First-principles data

TiIrCo4 (F-43m), +2.4% uniaxial strain along [001], other dimensions held / PBEsol+DMFT / long-time d-shell moment in the paramagnet (maximum over sites): 0.644 μB / highest instantaneous on-site magnetic moment of the d electrons: 1.604 μB / quasiparticle mass enhancement 1/Z: 1.859
CaPd$_{4}$O$_{8}$ (No. 166) / PBEsol+DMFT / long-time d-shell moment in the paramagnet (maximum over sites): 1.591 μB / highest instantaneous on-site magnetic moment of the d electrons: 1.696 μB
LiMoPO (No. 51), (100) plane strained biaxially by +2.4%, remaining dimensions unchanged / PBEsol+DMFT / long-time d-shell moment in the paramagnet (maximum over sites): 0.701 μB / highest instantaneous on-site magnetic moment of the d electrons: 1.868 μB / quasiparticle mass enhancement 1/Z: 1.672
PdAu4Ag3 (I4/mmm), +2.4% biaxial strain in the (001) plane / PBEsol+DMFT / long-time d-shell moment in the paramagnet (maximum over sites): 0.018 μB / highest instantaneous on-site magnetic moment of the d electrons: 0.594 μB / quasiparticle mass enhancement 1/Z: 1.006
BaV3O8 (C2/m), +2% biaxial strain in the (001) plane / PBEsol+DMFT / long-time d-shell moment in the paramagnet (maximum over sites): 0.926 μB / highest instantaneous on-site magnetic moment of the d electrons: 1.530 μB
V2SnPt2Te10 (Cm) / PBEsol+DMFT / long-time d-shell moment in the paramagnet (maximum over sites): 2.160 μB / highest instantaneous on-site magnetic moment of the d electrons: 2.642 μB
hexagonal iron germanide (No. 191), uniaxial [11-20] strain of +2.4% / PBEsol+DMFT / long-time d-shell moment in the paramagnet (maximum over sites): 1.291 μB / highest instantaneous on-site magnetic moment of the d electrons: 2.024 μB / quasiparticle mass enhancement 1/Z: 2.721
CdV$_{2}$Se$_{4}$ (No. 12) / PBEsol+DMFT / long-time d-shell moment in the paramagnet (maximum over sites): 0.931 μB / highest instantaneous on-site magnetic moment of the d electrons: 2.034 μB / quasiparticle mass enhancement 1/Z: 2.075
Fe$_{3}$CoNi$_{8}$ (No. 65) / PBEsol+DMFT / long-time d-shell moment in the paramagnet (maximum over sites): 2.458 μB / highest instantaneous on-site magnetic moment of the d electrons: 2.704 μB
HfV$_{2}$Te$_{4}$ (No. 12) / PBEsol+DMFT (remark: not the ground state) / long-time d-shell moment in the paramagnet (maximum over sites): 2.775 μB / highest instantaneous on-site magnetic moment of the d electrons: 3.031 μB
MgMn$_{6}$Se$_{5}$Te$_{2}$ (No. 160) / PBEsol+DMFT / long-time d-shell moment in the paramagnet (maximum over sites): 4.831 μB / highest instantaneous on-site magnetic moment of the d electrons: 4.848 μB
Nb$_{2}$Pt$_{2}$S$_{6}$TeSe (No. 8) / PBEsol+DMFT / long-time d-shell moment in the paramagnet (maximum over sites): 0.157 μB / highest instantaneous on-site magnetic moment of the d electrons: 1.683 μB / quasiparticle mass enhancement 1/Z: 1.074